compound  system  functional  remark  result
near-interface As vacancy at Al2O3 on As-terminated In0.5Ga0.5As(001)  distance into In0.5Ga0.5As from interface 1 of 6.8 Å, interface 1 being the upper (001) face of In0.5Ga0.5As with As termination, against Al2O3, neighbours 2 Ga + 2 In  HSE06  one site in one model; one charge is only metastable; this method missed its lab check; includes rebonding  vertical level above valence band of In0.5Ga0.5As (charge 0 to -1) 0.98 eV; relaxation energy after the vertical transition (charge 0 to -1) 0.31 eV; vertical level above valence band of In0.5Ga0.5As (charge -1 to 0) 0.34 eV; relaxation energy after the vertical transition (charge -1 to 0) 0.34 eV; mass-weighted displacement ΔQ between the charge states (0/-1) 8.3 amu^½ Å
V_As near the interface of coherently strained In0.5Ga0.5As on InP(001)  6.6 Å deep in In0.5Ga0.5As from interface 1, site coordinated by 2 Ga and 2 In  HSE06  one site in one model; one charge is only metastable; this method missed its lab check  vertical level above valence band of In0.5Ga0.5As (charge +1 to 0) 1.21 eV; relaxation energy after the vertical transition (charge +1 to 0) 0.42 eV; vertical level above valence band of In0.5Ga0.5As (charge 0 to +1) 0.37 eV; relaxation energy after the vertical transition (charge 0 to +1) 0.41 eV; mass-weighted displacement ΔQ between the charge states (+1/0) 6.0 amu^½ Å
V_As near the interface of coherently strained In0.5Al0.5As on In0.5Ga0.5As(001)  6.6 Å deep in In0.5Ga0.5As from interface 1, site coordinated by 2 Ga and 2 In  HSE06  one site in one model; one charge is only metastable; not converged with the cell's size; this method missed its lab check; includes rebonding  vertical level above valence band of In0.5Ga0.5As (charge -1 to -2) 1.60 eV; relaxation energy after the vertical transition (charge -1 to -2) 0.43 eV; vertical level above valence band of In0.5Ga0.5As (charge -2 to -1) 0.67 eV; relaxation energy after the vertical transition (charge -2 to -1) 0.50 eV; mass-weighted displacement ΔQ between the charge states (-1/-2) 9.0 amu^½ Å